Simulation summary

| compound | symmetry | system | theory | result |
|---|---|---|---|---|
| Ca2OsSiI | R3m | wavelength: 633, thickness: 10 | r²SCAN | smallest principal plasma frequency ħω_p 0.51 eV; width of the transparency window above the lowest plasmon 0.10 eV; reflectance R at λ = 633 nm 44 %; −ε_1/ε_2 at 633 nm 0.00; CIE L* 67; a* value 5 |
| LiMgB | F-43m | wavelength: 250, thickness: 10 | GGA-PBEsol | smallest principal plasma frequency ħω_p 6.42 eV; ratio of the two largest principal plasma energies (smaller/larger) 1; reflectance R at λ = 250 nm 37 %; −ε_1/ε_2 at 250 nm 0.40; CIE L* 92; a* value -9 |
| Ti2CBr2 | P-3m1 | - | r2SCAN+rVV10 | smallest principal plasma frequency ħω_p 0.25 eV; flat-surface solar absorptance 60 %; −ε_1/ε_2 at 633 nm 0.00; reflectance R at λ = 633 nm 30 %; reflectivity difference ΔR between polarisations at λ = 633 nm 20 points |
| Ta2BSe2 | P-3m1 | wavelength: 633, thickness: 10 | GGA-PBE | smallest principal plasma frequency ħω_p 0.49 eV; reflectance R at λ = 633 nm 31 %; −ε_1/ε_2 at 633 nm 0.00; CIE L* 66; a* value -4; CIELAB b* -1 |
| ThPtP | P-6m2 | - | r²SCAN | smallest principal plasma frequency ħω_p 2.57 eV; flat-surface solar absorptance 54 %; −ε_1/ε_2 at 633 nm 0.00; reflectance R at λ = 633 nm 53 %; daylight transmittance at a film thickness of 10 nm 28 %; reflectivity difference ΔR between polarisations at λ = 633 nm 16 points |
| rhodium monotelluride (RhTe) | Pm-3m | wavelength: 633, thickness: 10 | GGA-PBEsol | smallest principal plasma frequency ħω_p 7.10 eV; reflectance R at λ = 633 nm 50 %; −ε_1/ε_2 at 633 nm 0.00; CIE L* 77; a* value 4; CIELAB b* -10 |
| Hg2AuSbF6 | R-3 | - | r2SCAN+rVV10 | smallest principal plasma frequency ħω_p 0.14 eV; flat-surface solar absorptance 39 %; −ε_1/ε_2 at 633 nm 8.24; reflectance R at λ = 633 nm 66 % |
| LiMg2Ga2 | R-3m | wavelength: 250, thickness: 10 | GGA-PBEsol | smallest principal plasma frequency ħω_p 6.01 eV; ratio of the two largest principal plasma energies (smaller/larger) 1; reflectance R at λ = 250 nm 86 %; −ε_1/ε_2 at 250 nm 4.53; CIE L* 93; a* value 0.00 |
| CaRu2P2 | I4/mmm | wavelength: 633, thickness: 10 | r²SCAN | smallest principal plasma frequency ħω_p 3.85 eV; reflectance R at λ = 633 nm 44 %; −ε_1/ε_2 at 633 nm 0.00; CIE L* 73; a* value -2; CIELAB b* 1 |
| ZnSbBr4 | P-42c | - | r2SCAN+rVV10 | smallest principal plasma frequency ħω_p 0.25 eV; flat-surface solar absorptance 68 %; −ε_1/ε_2 at 633 nm 0.00; reflectance R at λ = 633 nm 31 % |
| BaOsB | P4/nmm | wavelength: 1000, thickness: 10 | r²SCAN | smallest principal plasma frequency ħω_p 1.51 eV; ratio of the two largest principal plasma energies (smaller/larger) 1; reflectance R at λ = 1000 nm 39 %; −ε_1/ε_2 at 1000 nm 0.15; CIE L* 60; a* value -4 |
| CaPd2Ge2 | I4/mmm | wavelength: 633, thickness: 10 | GGA-PBEsol | smallest principal plasma frequency ħω_p 5.22 eV; reflectance R at λ = 633 nm 62 %; −ε_1/ε_2 at 633 nm 0.71; CIE L* 76; a* value 8; CIELAB b* 13 |
| Cu3S2 | P-421m | wavelength: 633, thickness: 200 | GGA-PBEsol | smallest principal plasma frequency ħω_p 2.18 eV; ratio of the two largest principal plasma energies (smaller/larger) 1; reflectance R at λ = 633 nm 19 %; −ε_1/ε_2 at 633 nm 0.00; CIE L* 52; a* value 0.00 |
| ThIrP | P-6m2 | wavelength: 633, thickness: 10 | GGA-PBEsol | smallest principal plasma frequency ħω_p 3.18 eV; ratio of the two largest principal plasma energies (smaller/larger) 0.82; reflectance R at λ = 633 nm 46 %; −ε_1/ε_2 at 633 nm 0.00; CIE L* 69; a* value 6 |
| PtGaGe | Pnma | wavelength: 633, thickness: 10 | GGA-PBEsol | smallest principal plasma frequency ħω_p 5.93 eV; reflectance R at λ = 633 nm 61 %; −ε_1/ε_2 at 633 nm 0.44; CIE L* 80; a* value 2; CIELAB b* 2 |
| PbTh2N2 | I4/mmm | wavelength: 633, thickness: 10 | r²SCAN | smallest principal plasma frequency ħω_p 1.51 eV; width of the transparency window above the lowest plasmon 0.58 eV; reflectance R at λ = 633 nm 15 %; −ε_1/ε_2 at 633 nm 0.00; CIE L* 56; a* value -4 |